Calculated properties

HSE06 on r2SCAN geometries gives C2/m β-Ga2O3 with 2.78% H-for-O substitution (1.6×10²¹ dopants per cm³) (periodic neutral impurity centers of Cs symmetry, first shell of 3 Ga with 1 in tetrahedral coordination, pristine r2SCAN lattice vectors, non-SOC calculation) (remark: not checked against measurements; another form is close in energy, and other methods may prefer it) a n/ND of 1. TASK on r2SCAN geometries predicts that Sn-doped GaAs (F-43m, 6.25% of Ga sites substituted, 1.4×10²¹ cm⁻³) (neutral dopants on a regular lattice, r2SCAN cell of the dopant-free crystal, SOC off) (remark: not checked against measurements) has a n/ND of 1. TASK on r2SCAN geometries predicts that oxygen-doped P6₃mc GaN with 2.08% substitution on the nitrogen sublattice (9.2×10²⁰ dopant atoms/cm³) (neutral dopants on a regular lattice, r2SCAN cell of the dopant-free crystal, SOC off) (remark: not checked against measurements) has a n/ND of 1. LAK on r2SCAN geometries predicts that InGaZnO4 in the R3m structure with 11.1% Nb occupancy of the In positions (dopant density 1.4×10²¹ cm⁻³) (crystal with separate Ga and Zn layers, neutral dopants in a periodic supercell, undoped r2SCAN lattice parameters, Cs site symmetry, without SOC) (remark: not checked against measurements; another form is close in energy, and other methods may prefer it; one dopant per cell can't show mixed charge states) has a n/ND of 1. r2SCAN meta-GGA predicts that cerium-doped β-Ga2O3 (C2/m) at a doping level of 9.5×10²⁰ cm⁻³ (2.5% of the gallium sites) (neutral dopant in a periodic supercell, site coordinated by 6 O, undoped r2SCAN lattice parameters, without SOC) (remark: not checked against measurements; one dopant per cell can't show mixed charge states; dopant states pin the Fermi level, so the carrier count is an estimate) has a n/ND of 0.30. TASK on r2SCAN geometries gives heavily antimony-doped 3C-SiC (F-43m) with 1.56% carbon-site substitution (7.6×10²⁰ cm⁻³) (neutral dopants on a regular lattice, r2SCAN cell of the dopant-free crystal, SOC off) (remark: not checked against measurements) a n/ND of 1. r2SCAN meta-GGA predicts that Si3Ge (P-4m2) with Sb on 0.694% of the Si sites (2.5×10²⁰ cm⁻³) (ordered alloy, periodic array of neutral dopants, site beside 2 Si and 2 Ge, at the undoped r2SCAN lattice, site symmetry mm2, no spin-orbit coupling) (remark: not checked against measurements; another form is close in energy, and other methods may prefer it) has a n/ND of 1. LAK on r2SCAN geometries predicts that In2O3:W (Ia-3, 6.25% of In sites, [W] = 1.9×10²¹ cm⁻³) (dopants: neutral and periodic, site neighbors: 6 O, lattice: undoped r2SCAN, site symmetry: 2, SOC: off) (remark: not checked against measurements; another form is close in energy, and other methods may prefer it; one dopant per cell can't show mixed charge states) has a n/ND of 1. HSE06 on r2SCAN geometries gives nitrogen-doped 4H-SiC (P6_3mc) containing 1.0×10²¹ cm⁻³ of substitutional N_C (2.08% of that sublattice) (neutral dopant in a periodic supercell, quasi-cubic site with 4 Si neighbors, undoped r2SCAN lattice parameters, 3m site symmetry, without SOC) (remark: not checked against measurements; another form is close in energy, and other methods may prefer it) a n/ND of 1. r2SCAN meta-GGA predicts that InGaZnO4 in the R3m structure with 11.1% Nb occupancy of the Zn positions (dopant density 1.4×10²¹ cm⁻³) (Ga/Zn layer-ordered crystal, periodic neutral dopants, pristine r2SCAN cell, no SOC) (remark: not checked against measurements; one dopant per cell can't show mixed charge states) has a n/ND of 1. r2SCAN meta-GGA predicts that ZnO (P63mc) with H on 2.78% of the O sites (1.2×10²¹ cm⁻³) (periodic array of neutral dopants, at the undoped r2SCAN lattice, site symmetry 3m, no spin-orbit coupling) (remark: not checked against measurements; another form is close in energy, and other methods may prefer it) has a n/ND of 1. TASK on r2SCAN geometries gives In2O3 (Ia-3) with Sn on 3.12% of the In sites (9.5×10²⁰ cm⁻³) (periodic array of neutral dopants, site beside 6 O, at the undoped r2SCAN lattice, site symmetry -3, no spin-orbit coupling) (remark: not checked against measurements; another form is close in energy, and other methods may prefer it) a n/ND of 1.